Within DFT-PBEsol, the band of the antisymmetric C-H stretch of CH3 bonded to N (the higher in wavenumber of 2 such; 6 modes per cell) at the reacting site after the step Ge-O-H* + Hf(NMe2)4 → Ge-O-Hf(NMe2)3* + HNMe2 (earlier: GeCl4 binds at O-H and loses Cl as HCl, then H2O replaces the grafted group's Cl with OH, releasing HCl (three times)) on (101) surface of α-cristobalite SiO2 with 4.9 Q³ silanols/nm² (1.6 nm² surface cell) (remark: the product may have lower forms) is found to have a mean length of the stretching bonds of 1.105 Å.